We ran r²SCAN on r²SCAN+rVV10 geometries on a surface N atom (bonded to H and 2 Si; 0.4 Å below the adsorbate-free surface's top heavy atom; one of 2 alike) beside reacted SiH2(NHtBu)2 (split into C8H19N2Si (on N and Si), H (on Si) and 2 × H (on N)) on bare β-Si3N4(0001) (coverage 0.67 per nm²) (remark: the surface is metastable, as it has a lower form; other products may be lower) and found that its ground-state Bader charge of N is -2.00 e, its Bader charge of N with the core hole (hole charge included) is -1.62 e and its difference between the highest and lowest initial-state N 1s shifts of like atoms is 0.19 eV.
We ran r2SCAN meta-GGA on the point defect Ag(Ga) in gallium nitride (charge -2, atom: N with 3 Ga at 1.86 to 1.87 Å and 1 Ag at 2.26 Å, 2.3 Å from the defect) and found that its ground-state Bader charge of N is -1.58 e and its N Bader charge variation ΔQ with respect to the perfect lattice is 0.03 e.
We ran r²SCAN on r²SCAN+rVV10 geometries on a surface N atom (bonded to 3 Al, and to N of the adsorbate; 0.1 Å below the adsorbate-free surface's top heavy atom) beside intact adsorbed N2O on bare AlN(10-10) (coverage 1.08 per nm²) and found that its ground-state Bader charge of N is -1.56 e and its Bader charge of N with the core hole (hole charge included) is -1.24 e.
We ran r²SCAN on r²SCAN+rVV10 geometries on an N atom (in C4H13N2Si; bonded to 2 C and Si, and to Hf of the surface) of reacted SiH(NMe2)3 (split into C4H13N2Si (on Hf and O) and C2H6N (on Hf)) on pristine monoclinic HfO₂(001) (surface coverage 0.95 nm⁻²) (remark: the surface is metastable, as it has a lower form; other products may be lower) and found that its ground-state Bader charge of N is -1.50 e, its Bader charge of N with the core hole (hole charge included) is -1.32 e and its screening electrons gained by the adsorbate with the core hole (Bader count, which overstates charge transfer) is 0.21.